{"compound": "Ba8As5O", "space_group": "I-4", "method": "r2SCAN+rVV10", "occupation n_5p per Ba atom": 6.0, "DOS-weighted average of E − EF over occupied Ba 5p states [eV]": -12.95, "occupation n_4s per As atom": 1.8, "DOS-weighted average of E − EF over occupied As 4s states [eV]": -8.73, "occupation n_4p per As atom": 4.7, "DOS-weighted average of E − EF over occupied As 4p states [eV]": -0.74}
{"compound": "FrHBrCl", "space_group": "Pm", "method": "r2SCAN+rVV10", "abs(CQ) for Cl [MHz]": 38.1, "highest zero-field quadrupole resonance frequency of the Cl nuclei [MHz]": 19.1}
{"compound": "Sn8MnLa4", "space_group": "Pmm2", "method": "r2SCAN meta-GGA", "magnetization M [Bohr magnetons per atom]": 0.00}
{"compound": "AcLiNH", "space_group": "P4/nmm", "method": "HSE06 hybrid DFT", "theoretical energy band gap [eV]": 1.34}